According to transition-state theory on ωB97M-V//r²SCAN+rVV10, the reaction N-H* + Ru(EtCp)2 → N-Ru(EtCp)* + EtCpH (Ru(EtCp)2 = bis(ethylcyclopentadienyl)ruthenium) on monoclinic HfO2(001) after amination to coverages of 3.8 nm⁻² bridging NH2 and 3.8 nm⁻² bridging OH (lateral cell area 1.06 nm², under 10 Pa of gas) (remark: r2SCAN+rVV10 missed its lab check on sticking probabilities; crowded by its periodic images; the slab has a lower form; with estimated vibrations) has a log10 of the net rate per site in s⁻¹ at 150 °C, for this reaction in the absence of competing ones of -20.7, a log10 of the net rate per site in s⁻¹ at 250 °C, for this reaction in the absence of competing ones of -17.0, a log10 of the net rate per site in s⁻¹ at 350 °C, for this reaction in the absence of competing ones of -14.4 and a log10 of the net rate per site in s⁻¹ at 450 °C, for this reaction in the absence of competing ones of -12.5.